DFT results

We ran PBEsol on a (1 1 0)-oriented surface of HfZrC2 in P4/mmm (4.6 Å thick film) (remark: doubtful) and found that its E_vac − EF is 3.1 eV. We ran PET-OMat-S (machine-learned potential) on H_i× in rock-salt zirconium nitride (32-atom simulation cell, N-rich chemical potentials) and found that its formation energy is 1.4 eV.